First-principles data

Within r2SCAN, La2 Mo4 O15 [P21/c] (+1% biaxial strain in the (001) plane) is found to have a largest Mo–ligand distance in the first coordination shell of 1.819 Å and an εzz (z normal to the (001) plane) of -0.770 %.